1. wurtzite beryllium telluride (P63mc, #186): r2SCAN meta-GGA formation energy -0.46 eV/atom
2. (100) Pd9Hf3K2As3P4 surface (P21/m, #11), different surface termination: r2SCAN+rVV10 WF 3.85 eV